Computed values

At the GAM level, SnBi2Se2Te2 [Imm2] (remark: doubtful: it includes the strain energy of another functional's geometry) shows a formation energy of -0.10 eV/atom.
At the DFT-PBEsol level, UPt2Ge2 [I4/mmm] shows a formation energy of -0.42 eV/atom.